## Mg2Au3Ag2Hg2 [Cm]
r²SCAN-L results
electronic DOS in a window of about ±0.4 eV centered on the Fermi energy: 0.261 states/eV per atom

## Sn5BiSe6 [C2/m]
r²SCAN+SOC results
electronic DOS in a window of about ±0.4 eV centered on the Fermi energy: 0.243 states/eV per atom

## Ti2AlN [R3m], V substituting for Ti (site 2 of 2), 1 in 14
DFT (PBEsol) results
electronic DOS in a window of about ±0.4 eV centered on the Fermi energy: 0.444 states/eV per atom

## Ir2AuZn3 [C2/m, no. 12]
DFT (PBEsol) results
electronic DOS in a window of about ±0.4 eV centered on the Fermi energy: 0.237 states/eV per atom

## TaNi5 [F-43m, no. 216], Cu-for-Ni substitution (16-fold site), 1/20 substitution
PBEsol+SOC results
electronic DOS in a window of about ±0.4 eV centered on the Fermi energy: 0.812 states/eV per atom

## YPt2Al3 [P6/mmm]
rVV10 results
electronic DOS in a window of about ±0.4 eV centered on the Fermi energy: 0.401 states/eV per atom

## D022 NbPd3 [I4/mmm], Ge substituting for Nb, 1 in 9
DFT (r2SCAN) results
electronic DOS in a window of about ±0.4 eV centered on the Fermi energy: 0.465 states/eV per atom

## Ca2PdAu3In2 [P3m1, no. 156], neutral Ca vacancy (14-fold site), 32-atom supercell
DFT (PBEsol) results
electronic DOS in a window of about ±0.4 eV centered on the Fermi energy: 0.435 states/eV per atom